Within r2SCAN meta-GGA, Ca2MnIr3 in #166 is found to have an energy of the FM state above the lowest magnetic order (collinear or noncollinear) of 38 meV per magnetic atom.

Within r2SCAN meta-GGA, LiCoMnO4 in #74 is found to have an energy of the FM state above the lowest magnetic order (collinear or noncollinear) of 3 meV per magnetic atom.

HgFe2O4 in #227 was studied in r2SCAN+U, where its energy of the FM state above the lowest magnetic order (collinear or noncollinear) equals 29 meV per magnetic atom.

Within r2SCAN+U, RbNiAsO4 in #148 is found to have an energy of the FM state above the lowest magnetic order (collinear or noncollinear) of 5 meV per magnetic atom.